Crystal, Case, Theory, Remark, "Activation energy for permeation, from the gas phase to the top of the easiest path through the glass (median of 5 cells) [eV]", "Diffusion energy barrier ΔE_diff (top of the easiest pathway through the glass, with the lowest-energy site as zero), median value for 5 cells [eV]"
bond-switch-generated a-SiO2 of normal density, one CO molecule, PBE0-D3(BJ) on r2SCAN+rVV10 geometries, not checked against measurements; the glass is a bond-switching model, 0.72, 1.01